[r2SCAN on r2SCAN+rVV10 geometries] substrate-free HfO₂ film 6 cation layers thick, cut parallel to the (101) plane of the tetragonal P42/nmc crystal, 3.6 × 3.6 × 5.2 Å cell setting, bare surfaces, 2 Hf replaced by Y in the 2nd cation layer and 1 O removed from the slab per 45 Å² cell (remark: not checked against measurements; the doped film is only metastable): solution energy relative to bixbyite Y₂O₃ and monoclinic HfO₂ = -0.692 eV per Y, vacuum-level offset of the doped film minus that of the undoped film (dopant-side face relative to the opposite face) = -1.14 eV